Simulation summary

monoclinic HfO2, (F_{O} + F_{O}) complex, in its lowest form at each charge; hybrid DFT (HSE06) (remark: the supercell may bias an open shell's anisotropy; not checked against measurements); ∂E^f/∂ε_biax, (001) plane, tensile ε > 0, q = -1, EF = VBM: 4 meV/%; first derivative of the defect formation energy with respect to tensile strain, [100] uniaxial stress, q = -1, Fermi level pinned at the top of the valence band: 35 meV/%